{"formula": "NaLi2Sb", "sg": "R3m", "xc": "hybrid DFT (HSE06)", "remark": "doubtful", "harmonic mean of the directional hole effective masses [m_e]": 0.325}
{"formula": "K2BeO2", "sg": "I4/mmm, tetragonal", "xc": "DFT (PBEsol)", "remark": "doubtful", "harmonic mean of the directional hole effective masses [m_e]": 2.409}
{"formula": "RbLuTe2", "sg": "R-3m, rhombohedral", "xc": "LMBJ", "harmonic mean of the directional hole effective masses [m_e]": 0.418}
{"formula": "Cu2GaTlS4", "sg": "I-42m, tetragonal", "xc": "MVS", "harmonic mean of the directional hole effective masses [m_e]": 0.300}
{"formula": "SrMgCdH6", "sg": "P312, trigonal", "xc": "DFT (r2SCAN)", "harmonic mean of the directional hole effective masses [m_e]": 0.671, "highest zone-center phonon frequency of the computed cell [cm-1]": 1327}
{"formula": "Sr2MgPbTe4", "sg": "P2/m, monoclinic", "xc": "DFT (r2SCAN)", "harmonic mean of the directional hole effective masses [m_e]": 1.022}
{"formula": "SrMg2S3", "sg": "P-3m1, trigonal", "xc": "OFR2", "harmonic mean of the directional hole effective masses [m_e]": 0.505}
{"formula": "MgBeSi2P4", "sg": "I-4, tetragonal", "xc": "DFT (PBEsol)", "harmonic mean of the directional hole effective masses [m_e]": 0.369, "modulus of rigidity (Hill average) [GPa]": 45.98, "polycrystalline Young's modulus (Hill) [GPa]": 117.1, "elastic stiffness coefficient c11 [GPa]": 129.0, "elastic stiffness coefficient c12 [GPa]": 60.93}
{"formula": "Ba2AlTaO6", "sg": "Fm-3m, cubic", "xc": "SCAN", "remark": "doubtful", "harmonic mean of the directional hole effective masses [m_e]": 1.220}
{"formula": "ordered CaBr0.5Cl3.5", "sg": "P1, triclinic", "xc": "DFT (r2SCAN)", "harmonic mean of the directional hole effective masses [m_e]": 2.087, "highest zone-center phonon frequency of the computed cell [cm-1]": 382.4, "formation energy referenced to the P-1 phases of CaCl4 and CaBr4 [meV atom⁻¹]": 14.22}
{"formula": "ScSbO4", "sg": "Cmmm, orthorhombic", "xc": "DFT (PBEsol)", "harmonic mean of the directional hole effective masses [m_e]": 1.634, "modulus of rigidity (Hill average) [GPa]": 92.64, "polycrystalline Young's modulus (Hill) [GPa]": 238.4, "Poisson's ratio (Voigt–Reuss–Hill average)": 0.287, "longitudinal sound velocity v_l (polycrystalline) [km/s]": 7.602}
{"formula": "AgAlTe2", "sg": "P-4m2, tetragonal", "xc": "rVV10", "harmonic mean of the directional hole effective masses [m_e]": 0.141, "modulus of rigidity (Hill average) [GPa]": 14.33, "polycrystalline Young's modulus (Hill) [GPa]": 38.76, "elastic stiffness coefficient c11 [GPa]": 68.97, "elastic stiffness coefficient c12 [GPa]": 23.97}
{"formula": "Mg4HgSe2Te3", "sg": "Imm2, orthorhombic", "xc": "DFT (r2SCAN)", "harmonic mean of the directional hole effective masses [m_e]": 0.482}
{"formula": "AgZn2InSe4", "sg": "I-42m, tetragonal", "xc": "DFT (PBEsol)", "harmonic mean of the directional hole effective masses [m_e]": 0.127, "modulus of rigidity (Hill average) [GPa]": 20.41, "polycrystalline Young's modulus (Hill) [GPa]": 54.94, "elastic stiffness coefficient c11 [GPa]": 75.17, "elastic stiffness coefficient c12 [GPa]": 50.40}
{"formula": "KClF2", "sg": "R-3m, rhombohedral", "xc": "DFT (PBEsol)", "remark": "doubtful", "harmonic mean of the directional hole effective masses [m_e]": 3.328}
{"formula": "Mg4InNbO8", "sg": "F-43m, cubic", "xc": "DFT (r2SCAN)", "harmonic mean of the directional hole effective masses [m_e]": 1.042}
{"formula": "Cs3KLi4O4", "sg": "P1", "xc": "DFT (PBEsol)", "harmonic mean of the directional hole effective masses [m_e]": 4.364, "modulus of rigidity (Hill average) [GPa]": 4.17, "polycrystalline Young's modulus (Hill) [GPa]": 11.51, "Poisson's ratio (Voigt–Reuss–Hill average)": 0.379, "longitudinal sound velocity v_l (polycrystalline) [km/s]": 2.680}
{"formula": "MgLa2ZrO6", "sg": "C2/m, monoclinic", "xc": "rVV10", "remark": "doubtful", "harmonic mean of the directional hole effective masses [m_e]": 2.054}
{"formula": "VInSbF6", "sg": "P3, trigonal", "xc": "r2SCAN+rVV10", "remark": "doubtful", "harmonic mean of the directional hole effective masses [m_e]": 6.537}
{"formula": "ZrTiSe3S3", "sg": "Pm, monoclinic", "xc": "HSE06+D3(BJ)", "harmonic mean of the directional hole effective masses [m_e]": 0.480, "formation energy referenced to the Pm phases of ZrTiS6 and ZrTiSe6 [meV atom⁻¹]": 7.851}
{"formula": "GaAsSe4", "sg": "P-42c, tetragonal", "xc": "r2SCAN+D3(BJ)", "harmonic mean of the directional hole effective masses [m_e]": 0.609}
{"formula": "Sr2AuAs", "sg": "R-3m, rhombohedral", "xc": "rMS-RPBEl", "harmonic mean of the directional hole effective masses [m_e]": 0.611}
{"formula": "CsAgSe", "sg": "P4/nmm, tetragonal", "xc": "LDA (VWN)", "remark": "doubtful", "harmonic mean of the directional hole effective masses [m_e]": 0.648}
{"formula": "Mg2CdZnO4", "sg": "P4mm", "xc": "revTPSS", "harmonic mean of the directional hole effective masses [m_e]": 0.657}